AlF3(s) [R-3c], etch reaction AlF3(s) + HBr(g) → AlF2Br(g) + HF(g); r²SCAN+rVV10; ΔE_rxn per atom removed (overall reaction) 3.65 eV